crystal, symmetry, method, result
MgB2C2, Pnnm, G0W0 with the Bethe-Salpeter equation (from r2SCAN), energy of the lowest direct exciton by G0W0 and the Bethe-Salpeter equation 2.62 eV; calculated binding energy of the exciton that the optical gap counts 0.17 eV
BaMg2O3, Cmc21, G0W0 with the Bethe-Salpeter equation (from r2SCAN), energy of the lowest direct exciton by G0W0 and the Bethe-Salpeter equation 5.52 eV